Simulation summary

Zr2RhAl3 (P6_3/mmc, hexagonal) by r2SCAN meta-GGA -> plasma energy 3.04 eV, RMS Fermi velocity 3.08 ×10⁵ m/s, ρ·λ 18.0 ×10⁻¹⁶ Ω m², min. plasma freq. 2.51 eV, largest principal value of ωp 3.90 eV, ρλ product along the best axis 11.6 ×10⁻¹⁶ Ω m²